Simulation summary

[HSE (25% exact exchange in Si, 33% in Ge)] Ge–35% Si alloy with gallium doping of 10^20.37 cm⁻³, grown at 900 °C under a hydrogen partial pressure of 10^−1.5 bar and post-annealed at 650 °C: acceptor level = 0.0244 eV
[r2SCAN+rVV10] CsNO2 (100) (Cmcm): surface energy = 0.2 J/m2
[an independent-particle absorption spectrum (r2SCAN+rVV10, shifted to HSE06's gap)] Lu3O3SCl (R-3m), gap: HSE06, wavelength: 589, thickness: 500: calculated height of the onset of absorption above the band gap = 0.59 eV, refractive index at 589 nm = 2.13, birefringence at 589 nm = 0.016
[r2SCAN+rVV10] TlSrOBr (P21/m): formation energy = -1.9 eV/atom
[GW (G0W0@r2SCAN)] BPSe2S2 (P-4): calculated band gap = 3.0 eV
[DFT-r2SCAN] magnesium cobalt phosphide MgCo6P4 (P-6m2) (remark: the magnetic order is undecided): largest atomic moment = 0.49 μB, magnetisation = 0.19 T, size of the spin polarisation at Fermi level = 27 %, lead of parallel spins over the best other order = 3 meV per magnetic atom
[DFT-r2SCAN] Ni6SnGe3Si2 (Pmn21): density = 7.69 g/cm³, energy above competing phases = 66 meV/atom, cohesive energy = 4.63 eV/atom, states at Fermi level = 0.26 per eV per atom
[DFT-PBE] lanthanum indium nitride La6InN3 (Amm2): formation energy = -0.9 eV/atom
[DFT-PBEsol] CaPtAl4Si2 (P-3m1): volume = 19 Å³/atom
[DFT-r2SCAN] lanthanum tungsten oxide La2W3O12 (C2/c): electron self-trapping energy = 0.64 eV, depth of the self-trapped electron's level = 1.65 eV, depth of the level of an electron self-trapped on W = 1.65 eV
[rev-vdW-DF2] WO2I2 (I4/mmm): magnetic moment = 0.0 μB/atom
[DFT-PBE] TiN/HfO2 (1.8 nm)/SiO2 (0.5 nm) stack with 1 Y in the cap plane, 3 N in the O plane and 4 W in the contact plane: work of separation = 6.72 J/m²
[r2SCAN+rVV10] Ba2HgTeO6 (R-3): density = 7.73 g/cm³, energy above competing phases = -17 meV/atom, cohesive energy = 4.49 eV/atom
[r2SCAN+rVV10] PbS2 (I4/mcm): magnetic moment = 0.0 μB/atom
[DFT-PBEsol] Pd/P/3-layer Si/GaP(110): log10 of the density of mid-gap states = 13.51 per eV and cm²
[HSE06, with the vacuum from r2SCAN+rVV10] GaTeCl (010) (Pnnm), against: Si: ionisation energy by HSE06 = 7.04 eV, electron affinity by HSE06 = 4.01 eV